When a C dangling bond (backed by three Si, a C adatom over a second-layer C) with N in place of the C near the interface of SiO2 on the polar faces of 4H-SiC (0.4 Å into the amorphous SiO2 from interface 1, the Si face, (0001), of 4H-SiC against SiO2) is calculated with DFT-HSE06 (remark: one site in one model; a metastable level; includes a wider rearrangement of the stack; the carrier is trapped on other atoms nearby; this method missed its lab check), the E_t − E_v (0/-1), 4H-SiC is 2.08 eV.